a free-standing (001) film of 6 cation layers cut from polar orthorhombic (Pca21) ZrO2, polar axis c, with 4 H2O taken up on each face per 27 Å² cell, faces named by its polarization as cut
functional: r2SCAN on r2SCAN+rVV10 geometries
remark: the same calculation in r2SCAN+rVV10 missed its lab check; the film left that phase as it relaxed, and what it became depends on the search; rough, as the bare film leaves this phase
mean H₂O uptake energy per molecule, relative to the adsorbate-free film (negative if downhill): -1.072 eV

VN (space group P-6m2), neutral N vacancy
functional: PBEsol on r2SCAN geometries
remark: not checked against measurements
E_form vs. N₂: 3.91 eV

wurtzite gallium nitride, (O_N–v_Ga) defect complex, charge -1, spin 1/2, about C1 symmetry, nucleus: N with 4 Ga at 1.95 to 1.96 Å, 2.98 Å from the atom with the most spin
functional: r2SCAN on HSE06 geometries
remark: in a test radical the isotropic part was over 25% off the all-electron value
¹⁴N isotropic hyperfine coupling constant: 4.47 MHz
¹⁴N anisotropic hyperfine constant b (A∥ = a + 2b): 2.32 MHz

zinc-blende SiGe (space group F4̄3m), point defect Bᵢ, ordered alloy, total magnetic moment 1 μB for q = 0 and 0 μB for q = -1, metastable configuration for q = 0
functional: HSE06 hybrid DFT
remark: one charge is never the lowest (negative U); the carrier changes its orbital on the way; such barriers missed their lab check, and real ones can be far lower
Marcus electron-capture barrier, q = 0: 0.10 eV
Marcus activation energy for hole capture by the defect in charge state -1: 0.03 eV